Task: estimate the r2SCAN result for orthorhombic TaAu in Pmmn, No. 59.
Answer: speed of sound (shear waves, polycrystal) 2.090 km/s and θD^el 268.6 K

Task: estimate the PBEsol result for orthorhombic MgCa2S3 in Immm, No. 71.
Answer: speed of sound (shear waves, polycrystal) 3.999 km/s and θD^el 479.9 K

Q: What does PBEsol give for hexagonal ZrNbVN3 in P6_322, No. 182?
A: The speed of sound (shear waves, polycrystal) is 4.725 km/s and the θD^el is 715.4 K.

Task: estimate the PBEsol result for tetragonal AlB4N5 in I-4, No. 82.
Answer: speed of sound (shear waves, polycrystal) 8.777 km/s and θD^el 1529 K

Q: What does PBEsol give for tetragonal La2EuCaMg2 in I4/mmm, No. 139?
A: The speed of sound (shear waves, polycrystal) is 1.891 km/s and the θD^el is 195.0 K.

Q: What does PBEsol give for TaNb3BC3 in Cm?
A: The speed of sound (shear waves, polycrystal) is 3.916 km/s and the θD^el is 588.0 K.

Q: What does MACE-MPA-0+D3(BJ) (machine-learned potential) give for triclinic AgInSnTe3Se in P1, No. 1?
A: The speed of sound (shear waves, polycrystal) is 1.435 km/s and the θD^el is 150.8 K.

Task: estimate the PET-OMat-S (machine-learned potential) result for monoclinic Cs2KRbPt2C4 in Cm, No. 8.
Answer: speed of sound (shear waves, polycrystal) 1.781 km/s and θD^el 195.0 K

Q: What does PET-OMat-S (machine-learned potential) give for orthorhombic TaWPd6 in Cmmm, No. 65?
A: The speed of sound (shear waves, polycrystal) is 2.419 km/s and the θD^el is 325.2 K.

Q: What does r2SCAN give for Sn2HfSiO8 in C2/m?
A: The speed of sound (shear waves, polycrystal) is 4.037 km/s and the θD^el is 602.3 K.

Task: estimate the PET-OMat-S (machine-learned potential) result for tetragonal Co4Ni2Al5In in I4/mmm, No. 139.
Answer: speed of sound (shear waves, polycrystal) 3.140 km/s and θD^el 452.1 K

Task: estimate the PBEsol result for tetragonal Sc8SiC5 in I-4, No. 82.
Answer: speed of sound (shear waves, polycrystal) 4.180 km/s and θD^el 570.1 K

Q: What does SevenNet-l3i5+D3(BJ) (machine-learned potential) give for Tl2H2TeSe in P-1?
A: The speed of sound (shear waves, polycrystal) is 0.692 km/s and the θD^el is 77.49 K.

Task: estimate the PET-OMat-S (machine-learned potential) result for tetragonal Ta4Cr3RuN4 in I4mm, No. 107.
Answer: speed of sound (shear waves, polycrystal) 3.310 km/s and θD^el 488.1 K

Q: What does r2SCAN give for monoclinic ordered AuTe0.5S1.5 in Cc, No. 9?
A: The speed of sound (shear waves, polycrystal) is 0.976 km/s and the θD^el is 110.4 K.

Task: estimate the PBEsol result for PtPd3 in Cmmm.
Answer: speed of sound (shear waves, polycrystal) 2.063 km/s and θD^el 283.4 K

Task: estimate the PBEsol result for monoclinic Zn3AsCl2I in Pm, No. 6.
Answer: speed of sound (shear waves, polycrystal) 1.815 km/s and θD^el 201.6 K

Task: estimate the PBEsol result for orthorhombic IrPTe in Pca2_1, No. 29.
Answer: speed of sound (shear waves, polycrystal) 3.172 km/s and θD^el 397.4 K

Task: estimate the PBEsol result for monoclinic ScTaO4 in P2_1/c, No. 14.
Answer: speed of sound (shear waves, polycrystal) 3.857 km/s and θD^el 562.9 K

Task: estimate the PBEsol result for Rb2Na2MgZn3P4 in Fmm2.
Answer: speed of sound (shear waves, polycrystal) 2.244 km/s and θD^el 261.7 K

Q: What does r2SCAN give for orthorhombic Fr3CsBr4Cl4 in Amm2, No. 38?
A: The speed of sound (shear waves, polycrystal) is 1.077 km/s and the θD^el is 101.5 K.

Task: estimate the MACE-MPA-0 (machine-learned potential) result for Hf5Sc3In in Fmm2.
Answer: speed of sound (shear waves, polycrystal) 2.131 km/s and θD^el 250.3 K

Q: What does PBEsol give for monoclinic Cd2Zn2Se3Te in Pm, No. 6?
A: The speed of sound (shear waves, polycrystal) is 1.847 km/s and the θD^el is 207.0 K.

Q: What does EAM (force field) give for rhombohedral TiFeCo3Au in R3m, No. 160?
A: The speed of sound (shear waves, polycrystal) is 2.562 km/s and the θD^el is 362.2 K.